DFT results

When 2H delafossite CuAlO2 (+1% biaxial strain in the (10-10) plane) is calculated with PBEsol+DMFT, the largest screened d-shell local moment in the paramagnetic phase is 0.006 Bohr magnetons and the largest instantaneous d-shell magnetic moment is 0.357 Bohr magnetons.
We ran r2SCAN on Rb2PbBr2I2 in I4/mmm and found that its stiffness matrix element C13 is 5.65 GPa, its stiffness matrix element C33 is 25.27 GPa, its stiffness matrix element C44 is 2.71 GPa, its Poisson's ratio (Hill) is 0.324, its polycrystalline longitudinal elastic wave velocity vl is 2.321 km s⁻¹ and its polycrystalline transverse sound velocity is 1.184 km s⁻¹.
We ran revTPSS on Sn2SiSSe5 in P3m1, no. 156 (remark: doubtful: the gap is so narrow that the bands may be inverted) and found that its directionally averaged hole effective mass (harmonic mean) is 0.536 m_0.
When Sc3Ru4Sb in R-3m, no. 166 is calculated with PBEsol, the enthalpy of formation is -0.54 eV per atom.
When TiMn2Fe5 in I4/mmm, no. 139 (at 5 GPa) is calculated with LDA (remark: doubtful), the magnetocrystalline anisotropy K per atom (K > 0 for an easy axis) is 0.020 meV atom⁻¹, the MAE per unit volume (positive for easy-axis anisotropy) is 0.313 MJ/m³ and the atomic orbital magnetic moment (most magnetic element) is 0.027 Bohr magnetons.
We ran r²SCAN+rVV10 on MoSe2 in C2/m (+1.5% biaxial strain in the (100) plane) and found that its mean atomic volume is 21.2 Å³ per atom.
When Al2MoC2 in P-6m2, no. 187 is calculated with PET-OMAD-S (machine-learned potential), the softest optical mode frequency at q = 0 (negative if unstable) is -74.62 cm⁻¹.
When TiMoCo6 in P-6m2, no. 187 is calculated with r2SCAN, the unit cell dimension a is 5.038 Å, the cell length c is 4.055 Å, the ρ is 9.265 g/cc, the mean nearest-neighbour distance is 2.442 Å, the d_min(Mo–first shell) is 2.520 Å and the largest Mo–ligand distance in the first coordination shell is 2.525 Å.